With PBEsol, we obtain for Si2CSn (P2/m) an E_f of 0.42 eV per atom.
With PET-MAD-S 1.6 (machine-learned potential), we obtain for trigonal Hf2ZrW3N6 (P3) an E_f of -1.07 eV per atom.
With r²SCAN, we obtain for tetragonal Ca6VS4O4 (I4/mmm) (remark: doubtful: it includes the strain energy of another functional's geometry) an E_f of -2.37 eV per atom.
Calculations on rhombohedral Sr3Ca5Ni2S12 (R32) with LDA (remark: doubtful: it includes the strain energy of another functional's geometry) yield an E_f of -1.77 eV per atom.
With r²SCAN, we obtain for tetragonal Sr2Fe2OSe2F2 (I4/mmm) an E_f of -2.32 eV per atom.
With MACE-MPA-0 (machine-learned potential), we obtain for tetragonal NiZnGa (P42/mmc) an E_f of -0.28 eV per atom.
Calculations on Ti2TaAl9 (C2/m) with optB88-vdW (remark: doubtful: it includes the strain energy of another functional's geometry) yield an E_f of -0.38 eV per atom.
With PET-MAD-S 1.6 (machine-learned potential), we obtain for La3RhZn3SnGe (P-6) an E_f of -0.71 eV per atom.
Calculations on tetragonal HfPtPd2 (I4/mmm) with rev-vdW-DF2 (remark: doubtful: it includes the strain energy of another functional's geometry) yield an E_f of -0.91 eV per atom.
With PBEsol, we obtain for Mg2CdZnS3Te (Pm) an E_f of -0.94 eV per atom.
With PBEsol, we obtain for cubic Ba2Sr6Au (Fm-3m) an E_f of -0.18 eV per atom.
Calculations on orthorhombic YBi3O4Se2 (Amm2) with r2SCAN+rVV10 yield an E_f of -1.69 eV per atom.
With r2SCAN+rVV10, we obtain for LaY5N6 (C2/m) an E_f of -1.94 eV per atom.
With r²SCAN, we obtain for arsenopyrite-type FeAsSe an E_f of -0.25 eV per atom.
Calculations on rhombohedral TlInB2O6 (R-3) with MACE-MPA-0 (machine-learned potential) yield an E_f of -1.96 eV per atom.
Calculations on hexagonal La3Ag2NiSn3 (P-62m) with BEEF-vdW yield an E_f of -0.55 eV per atom.